crystal; space group; system; method; remark; result
Al2Au; #225; vacancy-mediated Fe diffusion, substituting for Al, as a complex with a vacant Al site; r²SCAN; -; "Bader charge of Fe (at the transition state) 0.56 e; magnetic moment of Fe (at the transition state) 3.18 μB; relaxation volume (at the transition state) -0.1 Å³; shortest Fe-Au distance (at the transition state) 2.61 Å; shortest Fe-Al distance (at the transition state) 2.83 Å"
ZB InP; -; C at an interstitial site, neutral defect with 2 unpaired electrons, concentration 1 × 10²⁰ cm⁻³; PBEsol (partly with r²SCAN force constants) + T-matrix and Boltzmann transport; "the same calculation in r2SCAN missed its lab check; leaves out scattering by the defect's spin or reorientation"; "mean phonon-defect scattering rate (0.5 THz) 0.13 ns⁻¹; mean phonon-defect scattering rate (1 THz) 4.8 ns⁻¹; mean phonon-defect scattering rate (1.5 THz) 71 ns⁻¹; mean phonon-defect scattering rate (2 THz) 43 ns⁻¹; mean phonon-defect scattering rate (3 THz) 54 ns⁻¹"
cubic Y2O3; #206; W at an interstitial site, at the energy minimum of the migration path; r²SCAN; not checked against measurements; "relaxation volume (charge +2, Fermi level at the valence band top) 11.0 Å³; relaxation volume (charge +2, Fermi level at the conduction band bottom) 19.7 Å³"
reaction AlI3* → AlI2* + I* on Al-terminated θ-CuAl2(001) precovered with 2.2 dmap per nm²; -; 1.83 nm² cell, dmap: 1-dimethylamino-2-propoxide; harmonic transition-state theory on r²SCAN+rVV10//rev-vdW-DF2; "the same calculation in rev-vdW-DF2 missed its lab check on clean surfaces' barriers; the surface itself rearranges; any barrier to entering the layer is left out; may be too fast, as any rise to the separated fragments isn't counted"; log10 of the reaction probability per collision from the gas (300 °C, if the layer doesn't block it) 0.0
interfacial Ge dangling bond (O₂Ge back-bonds) at the Ge(001)/GeO2 interface, structural model 2; -; 1.1 Å into the amorphous GeO2 from interface 1, total charge 0, reaction: Ge-H + HF → Ge-F + H2; RPBE + transition-state theory with a kT/h prefactor; "one path at one site in one model; not checked against measurements"; "log10 of the zero-point-corrected forward rate per second (at 125 °C) -5.9; log10 of the zero-point-corrected forward rate per second (at 400 °C) 2.0; log10 of the zero-point-corrected reverse rate per second (at 125 °C) -1.6; log10 of the zero-point-corrected reverse rate per second (at 400 °C) 4.6"
oxygen vacancy with incorporated nitrogen near the interface between amorphous Al2O3 and the amorphous InGaZnO4 beneath it; -; z = 5.1 Å into amorphous Al2O3, with z = 0 at interface 2; HSE06; "one site in one model; the defect moves or rebonds away from this site"; intrinsic atomic orbital (IAO) charge of the N atom (charge state +3) -0.18 e
TiN(001)/m-ZrO2(010)/TiN(001) stack with 5.5 extra O atoms per nm²; -; "N atom (bonded to 1 B at 1.44 Å and 5 Ti at 2.12 to 2.43 Å; bonded to the added B; in the electrode's outer plane) at interstitial B (1.2 Å outside the electrode's outer plane) in a stack"; r²SCAN; "one small model of the interface; includes a wider rearrangement of the stack"; Bader charge of N (ground state) -2.02 e
reaction of adsorbed hfac with adsorbed H2O2 to give adsorbed Hhfac and adsorbed OOH on Cu(111); -; Hhfac: hexafluoroacetylacetone (enol), hfac: hexafluoroacetylacetonate; harmonic transition-state theory on optB88-vdW//rev-vdW-DF2; the same calculation in rev-vdW-DF2 missed its lab check on barriers; log10 of the backward rate constant in s⁻¹ (300 °C, per site at unit coverages) 12.9
alpha-Al2O3; #167; Ga–Cu complex (Ga(Al)–Cu(i)), charge 0, spin 1/2, about C3 symmetry, nucleus: O with 4 Al at 1.81 to 1.99 Å, 4.33 Å from the atom with the most spin, mean of 3 alike; DD-PBE0 on HSE06 geometries; this charge is never the stable one; "isotropic ¹⁷O hyperfine coupling a -6.37 MHz; axial ¹⁷O hyperfine coupling b (A∥ = a + 2b) -0.70 MHz; net spin on the atom (in its Voronoi cell) 0.004 electrons"
wurtzite CdS (P63mc) with Br on 6.25% of the S sites (1.2×10²¹ cm⁻³); -; periodic array of neutral dopants, at the undoped r2SCAN+rVV10 lattice, no spin-orbit coupling; LAK on r²SCAN geometries; not checked against measurements; "shift of the valence band edge on doping (aligned at the host's cores) -0.041 eV; spectral weight kept by the valence band edge 87 %; share of the valence band edge on Br 0.4 %; shift of the conduction band edge on doping (aligned at the host's cores) -0.100 eV; spectral weight kept by the conduction band edge 99 %; share of the conduction band edge on Br 1.9 %"
ZrHfO4; #7; Mg–Y complex (Mg(Hf)–Y(Hf)), polar orthorhombic phase, Hf and Zr in alternate (001) planes, charge 0, spin 1/2, about C1 symmetry, nucleus: Zr with 7 O at 2.05 to 2.27 Å, 2.09 Å from the atom with the most spin; HSE06; a lower, rearranged state exists; "quadrupole coupling eQVzz/h of ⁹¹Zr 25.1 MHz; field-gradient asymmetry η 0.77; net spin on the atom (in its Voronoi cell) -0.015 electrons; net s spin on the atom (in its PAW sphere) -0.003 electrons; net p spin on the atom (in its PAW sphere) -0.001 electrons; net d spin on the atom (in its PAW sphere) -0.012 electrons"
quartz (SiO2); #154; Ge–Li complex (Ge(Si)–Li(i)), charge +1, atom: O with 1 Si at 1.64 Å, 1 Ge at 1.77 Å and 1 Li at 1.93 Å, 1.8 Å from the defect; HSE06 ΔSCF on r²SCAN geometries; such values missed their lab check; core-level O 1s binding-energy shift (relative to the perfect crystal) 1.27 eV
near-interface V_Si in the HfO2/SiO2/Si(110) gate stack; -; 6.5 Å into the Si from interface 4, the lower (110) face of Si against SiO2, at a site bonded to 4 Si; HSE06; one site in one model; "net spin moment (charge state -1) 1 μB; shortest distance across the vacancy, Si-Si (charge state -1) 2.71 Å; largest Hirshfeld spin of one atom, on Si (charge state -1) 0.27 μB"
shorted MIM capacitor with a monoclinic (P21/c) Hf0.5Zr0.5O2(001) dielectric and Pt(110) electrodes; -; 8 cation planes thick, ordered alloy, clamped to the polar phase's lattice, twofold axis a along the polar phase's long axis, fcc Pt strained to fit the film, abrupt single-domain model; PBEsol on r²SCAN+rVV10 geometries; "not checked against measurements; the electrode is strained by up to 5.7%; an electrode reconstructed"; out-of-plane electric field in the film (magnitude) 0.0 MV/cm
amorphous In-Ga-O with In:Ga = 3:1; -; "H atom (neighbours Ga at 1.60 Å (which has 4 O); nearest O at 2.34 and 2.55 Å) at interstitial H (charge -1; as H on metal; nearest metals Ga at 1.6 Å, Ga at 2.9 Å, In at 2.9 Å, In at 3.0 Å and Ga at 3.2 Å)"; HSE06 on r²SCAN geometries; "such values missed their lab check, which had only other elements; a learned potential made the glass; usually not the lowest form at this charge"; "quadrupole coupling C_Q of ²H 0.059 MHz; field-gradient asymmetry η 0.07"
Al(CH3)2Cl* → Al(CH3)2* + Cl* on I-precovered, Al-terminated Al3Ta(110) (5.7 I/nm²); -; cell cross-section 1.4 nm^2; r²SCAN+rVV10//rev-vdW-DF2; "the same calculation in rev-vdW-DF2 missed its lab check on clean surfaces' barriers; the layer rearranges into a higher form than its reference, and a lower one may exist; any barrier to entering the layer is left out"; energy of the transition state relative to the gas-phase reactant -0.39 eV